Tc on Si's site in α-quartz SiO2 (space group P3221) (charge +2, spin 1/2, about C2 symmetry, nucleus: O with 1 Si at 1.73 Å and 1 Tc at 1.75 Å, 1.75 Å from the atom with the most spin, mean of 2 alike) was studied in HSE06 hybrid DFT, where its principal ¹⁷O hyperfine value (smallest in size) equals 6.45 MHz, its principal ¹⁷O hyperfine value (middle in size) equals 11.5 MHz, its principal ¹⁷O hyperfine value (largest in size) equals -34.7 MHz and its core-polarization part of the isotropic ¹⁷O hyperfine coupling equals 7.61 MHz.

Within PBEsol on r2SCAN+rVV10 geometries, a free-standing (100) film of 8 cation layers cut from monoclinic (P21/c) ZrO2 (bare) (remark: not checked against measurements) is found to have a surface energy (mean of both faces) of 1.60 J/m², an energy relative to the bulk monoclinic (P21/c) phase of 345.4 meV per cation and a magnitude of the difference between its faces' vacuum levels of 0.00 eV.